First-principles data

GeC (space group P63/mmc, No. 194), under uniaxial strain of -3.6% in the [0001] direction by r2SCAN+rVV10 (remark: doubtful: two programs disagree under rev-vdW-DF2) -> lattice constant c 6.947 Å
Y3SiN (space group Cmcm, No. 63), ε_biax = +1% in the (001) plane by r2SCAN -> volume 21 Å³/atom
Sc5Ag4Tl (space group P4/mmm) by r2SCAN+SOC (remark: doubtful: the average over energy may be far from the value at the Fermi level itself, and can even change the other way) -> density of states within about 0.2 eV of the Fermi level 0.754 states/eV per atom
S (space group C2/c), at 6 GPa by rev-vdW-DF2 -> computed smallest direct gap 1.655 eV
ordered Ti2Sn0.5Si0.5N (space group P-6m2, No. 187) by PBEsol -> lowest optical phonon at the zone centre (negative if imaginary) 86.10 cm⁻¹
WPt3 (space group P63/mmc, No. 194) by r2SCAN -> volume 15 Å³/atom
Ca2AuO2I (space group R-3m, No. 166) by MACE-MPA-0 (machine-learned potential) -> bulk modulus 56 GPa
ZrPdAuPb (space group F-43m) by HSEsol -> density of states within about 0.2 eV of the Fermi level 0.303 states/eV per atom, mean Fermi velocity 8.696 10⁵ m/s
NiAuSn8 (space group C222, No. 21) by PET-OMat-S (machine-learned potential) -> shear modulus (Hill average) 15.62 GPa, Young's modulus (Hill average) 42.38 GPa, Poisson's ratio (Hill average) 0.357, longitudinal speed of sound in a polycrystal 2.960 km/s, transverse speed of sound in a polycrystal 1.396 km/s, elastic Debye temperature 160.0 K
Ni5Si (space group Cmmm), spins alternating (100) planes by TASK -> net magnetic moment 0.0 μB/atom
Mn5B3 (space group I4/mcm, No. 140) by r2SCAN -> transverse speed of sound in a polycrystal 4.890 km/s, elastic Debye temperature 766.6 K
SrSnNb2O6 (space group R3m, No. 160), under 4 GPa pressure by TM -> computed band gap 0.0 eV
AgNi2IO6 (space group R3, No. 146) by PBEsol (remark: not the ground state; doubtful: the run may have ended in a false, metastable or unconverged electronic or spin state) -> volume 11 Å³/atom
TiW2Al5 (space group P4/mmm, No. 123), under uniaxial strain of -0.5% in the [110] direction by r2SCAN -> density of states within about 0.2 eV of the Fermi level 0.525 states/eV per atom, energy relative to the unstrained cell 0.354 meV/atom, uniaxial stress, positive in tension -1.363 GPa
Mg3Ag2P2S (space group P4/mmm, No. 123), under 4 GPa pressure by PBEsol -> density of states within about 0.2 eV of the Fermi level 0.383 states/eV per atom
MgLaLuO4 (space group Aem2, No. 39), under 4 GPa pressure by r2SCAN -> lattice constant a 5.519 Å, lattice constant b 5.355 Å, lattice constant c 11.82 Å, density 7.648 g/cm³, mean distance to the nearest neighbour 2.062 Å, shortest distance from Mg to its first shell of neighbours 1.940 Å